DFT results

ordered GeSe0.25Te0.75 (space group Cm), sheared by +1.8% between the [010] and [001] axes
functional: PET-MAD-S 1.6 (machine-learned potential)
energy relative to the unstrained cell: 1.283 meV/atom
shear stress: 0.849 GPa

Ni2In3 (space group P-3m1), under uniaxial strain of -1.2% in the [0001] direction
functional: GGA-PBEsol
remark: doubtful
energy relative to the unstrained cell: 1.611 meV/atom

LaCr2Si2 (space group I4/mmm), -0.8% uniaxial strain along [110]
functional: MACE-MPA-0 (machine-learned potential)
energy relative to the unstrained cell: 0.353 meV/atom
uniaxial stress, positive in tension: -0.791 GPa

La2Au4Zn2AlGa (space group C222), sheared by +5.4% between the [100] and [010] axes
functional: r2SCAN+SOC
energy relative to the unstrained cell: 6.667 meV/atom
shear stress: 1.886 GPa